First-principles data

| Crystal | Symmetry | System | Theory | Remark | Energy of substitution [eV] |
|---|---|---|---|---|---|
| tetragonal HfTi₂NbN₄ | P4mm | C substituting for N (next to 1 Hf, 4 Nb and 1 Ti), 1 in 16 | HSE06 | doubtful | 0.8 |
| tetragonal AgCu₂TiS₄ | I-42m | Br substituting for S, 1 in 16 | HSE06 | - | -1.2 |
| 1T-PdTe₂ | - | P substituting for Te, 1 in 18 | PBEsol | - | 0.8 |
| trigonal Mo₂Se₃Te | P3m1 | Fe substituting for Mo (next to 3 Se and 3 Te), 1 in 8 | rev-vdW-DF2 | - | 1.8 |
| rhombohedral Sr₂SnI₆ | R-3m | In substituting for Sn, 1 in 4 | rVV10 | - | 0.5 |
| CsCl-type RuSi | - | Cu substituting for Ru, 1 in 16 | PET-OMat-S (machine-learned potential) | - | 2.5 |
| Pt2Cu5Zn | Pbam | Ga substituting for Cu (site 3 of 3), 1 in 20 | PET-OMat-S (machine-learned potential) | - | -0.8 |
| orthorhombic Y₇Au₂Te₂ | Imm2 | Ag substituting for Au, 1 in 6 | SCAN+rVV10 | doubtful: it includes the strain energy of another functional's geometry | 1.8 |
| Zr2TiGeO8 | I-4 | Al substituting for Ge, 1 in 4 | SCAN+rVV10 | doubtful: it includes the strain energy of another functional's geometry | -1.3 |
| rhombohedral InGaAl₂O₆ | R3m | Zn substituting for In, 1 in 4 | r²SCAN+rVV10 | - | 2.3 |
| trigonal InGaAlSb₃ | P3m1 | Pb substituting for In (site 1 of 2), 1 in 6 | vdW-DF3-opt1 | doubtful: it includes the strain energy of another functional's geometry | 0.9 |
| fluorite-type AuIn₂ | - | Hg substituting for Au, 1 in 8 | PET-OMat-S (machine-learned potential) | - | 1.0 |
| TiNb5Al2C4 | P3m1 | Zr substituting for Nb (site 2 of 5), 1 in 20 | vdW-DF-cx | doubtful: it includes the strain energy of another functional's geometry | -0.3 |
| tetragonal PdAl₅ | I4/mcm | Zn substituting for Pd, 1 in 8 | PET-OMat-S (machine-learned potential) | - | 2.6 |
| tetragonal Hf₃Ge₂ | P4/mbm | Au substituting for Ge, 1 in 12 | PET-OMat-S (machine-learned potential) | - | 1.1 |
| D03 Fe₃Ga | Fm-3m | Mg substituting for Ga, 1 in 8 | PET-OMat-S (machine-learned potential) | - | 1.3 |